- cubic CsGaCl3 (space group #221): MACE-MPA-0 (machine-learned potential) Hill-averaged shear modulus GH 12.67 GPa, VRH Young's modulus 33.57 GPa, elastic modulus C11 46.57 GPa, elastic modulus C12 24.50 GPa, elastic modulus C44 13.90 GPa, Voigt-Reuss-Hill Poisson ratio ν_VRH 0.324
- CH2As4 (space group P1): PET-OMat-S+D3(BJ) (machine-learned potential) (remark: doubtful: it relaxed to a cell whose proportions differ from the given one's by over 8%) Hill-averaged shear modulus GH 12.28 GPa, VRH Young's modulus 29.57 GPa, Voigt-Reuss-Hill Poisson ratio ν_VRH 0.204
- Hf4TeSe3 (space group Cc), Cc order with 50% unlike pairs: PET-MAD-S 1.6 (machine-learned potential) Hill-averaged shear modulus GH 56.48 GPa, VRH Young's modulus 146.3 GPa, highest Γ-point phonon frequency of the simulation cell 219.5 cm^-1, E − E(C2 ordering) -3.964 meV per atom, Voigt-Reuss-Hill Poisson ratio ν_VRH 0.295, vL (polycrystal) 4.207 km s⁻¹
- triclinic YScTl2Se4 (space group #1): PET-MAD-S 1.6 (machine-learned potential) Hill-averaged shear modulus GH 26.73 GPa, VRH Young's modulus 66.02 GPa, highest Γ-point phonon frequency of the simulation cell 242.1 cm^-1, E − E(P2/m ordering) -2.081 meV per atom, Voigt-Reuss-Hill Poisson ratio ν_VRH 0.235, vL (polycrystal) 3.462 km s⁻¹